Calculated properties

Calculations on a selenium-on-nitrogen substitution (SeN) in anosovite-type tritantalum pentanitride (8f Wyckoff site, 3 Ta neighbours, mean distance 2.01 Å) with HSE06 yield a distance from the Se atom to its nearest neighbour, N (charge +5) of 1.82 Å, a displacement of the Se atom from the lattice site (charge +5) of 2.06 Å, a distance from the Se atom to its nearest neighbour, N (charge +3) of 1.95 Å, a displacement of the Se atom from the lattice site (charge +3) of 1.53 Å, a distance from the Se atom to its nearest neighbour, Ta (charge +1) of 2.46 Å and a displacement of the Se atom from the lattice site (charge +1) of 0.99 Å.